First-principles data

[r2SCAN] GdPtAu intermetallic (space group Pnma, orthorhombic) (remark: the magnetic order is undecided): magnetic moment = 0.00 μB/atom
[r2SCAN+rVV10] Na4CuAuBi2 intermetallic (space group C2/m, monoclinic): magnetic moment = 0.00 μB/atom
[r2SCANh] NaSr2LaTi4O12 (space group P-42m): magnetic moment = 0.00 μB/atom
[PBE] TiAuB (space group P-3m1): magnetic moment = 0.00 μB/atom